First-principles data

RPBE predicts that B migration by the interstitial mechanism in Fe (Im-3m) (ferromagnetic, at the highest saddle for diffusion in three dimensions, B next to 4 Fe) has a Bader charge on B of -0.44 e, a QTAIM atomic basin volume of B of 7.7 Å³, a B site moment, m(B) of 0.15 μ_B and a defect-induced change in the total magnetic moment of -0.7 μ_B. rev-vdW-DF2//r2SCAN+rVV10 gives the etch step *MoOCl + *Cl → MoOCl2(g) (the Mo is an adatom, and takes Cl from the terrace) on Mo(110) at a terrace loading of 0.9 Cl/nm² (A = 1.12 nm² per surface cell) (remark: not checked against measurements) an energy change to the adsorbed product in its lowest-energy binding mode found of 0.61 eV. RPBE ΔSCF on r2SCAN+rVV10 geometries gives an F atom (bonded to W, and to 2 Co of the surface) of intact adsorbed WF6 on bare Co(0001) slab (at a coverage of 1.19/nm²) (remark: its lab check passed, but had no case like this; partly dissociated, with a bond stretched by over 18%) a BE(F 1s) relative to the Fermi edge with single-line experimental calibration of 683.64 eV. PBE0-D3(BJ)//ωB97X-D3(BJ) gives gaseous MgCpCl (name: chloro(cyclopentadienyl)magnesium) (remark: not checked against measurements) a vertical ionization potential of 9.18 eV, an adiabatic ionization potential of 8.79 eV, an electron affinity (adiabatic) of 0.38 eV and a vertical detachment energy of the anion of 1.22 eV. r2SCAN ΔSCF on r2SCAN+rVV10 geometries gives a C atom (in C14H17Ru; bonded to 2 H and 2 C; one of 2 alike) of reacted Ru(EtCp)2 (split into C14H17Ru (on Ta) and H (on Ta)) on bare Ta(110) slab (at a coverage of 0.81/nm²) (remark: not checked against measurements; other products may be lower; a charge-transfer final state, so the main line may lie higher) a core-level C 1s binding-energy shift (relative to C bonded to 2 H and 2 C in gaseous Ru(EtCp)2, after adding the adsorbate-free surface's work function) of -0.28 eV and a final-state (screening) part of the C 1s shift (relative to C bonded to 2 H and 2 C in gaseous Ru(EtCp)2, after adding the adsorbate-free surface's work function) of -1.79 eV. HSE06 on r2SCAN geometries gives an O atom (bonded to 2 Ga and 1 Zn; to 1 In, 2 Ga and 1 Zn without the defect; 1.48 Å from the defect) at an O vacancy (charge +2; the missing O was bonded to 1 In, 1 Ga and 2 Zn; nearest metals Zn at 1.5 Å, Ga at 2.3 Å, In at 2.4 Å, Ga at 3.2 Å and Zn at 3.3 Å) in low-density a-InGaZnO₄ model with ρ = 5.53 g·cm⁻³ (remark: such values missed their lab check; a learned potential made the glass) a ¹⁷O quadrupole coupling constant (C_Q) of 4.88 MHz. PBEsol gives vacancies created by randomly removing Al atoms in Zr₃Al (Pm-3m) (concentration 23% on the aluminum sublattice, 5.8 per 100 sites overall) a density of states at the Fermi level of 0.80 states/(eV atom). r2SCAN predicts that S on O's site next to a vacancy of O in beta-Ga2O3 (C2/m) (on the O site with 3 Ga neighbours at a mean 1.91 Å and the O site with 4 Ga neighbours at a mean 2.01 Å, net spin 0 μB at charge +2 and 1 μB at charge +1, in a metastable form at charge +1) (remark: one charge is never the lowest (negative U); one charge would lose its carrier to a band; from an extrapolated curve; such values missed their lab check) has a relaxation energy in charge state +1, from the equilibrium geometry of charge state +2 of 0.58 eV and a Huang-Rhys parameter for charge state +1, from the relaxed geometry of charge state +2 of 23.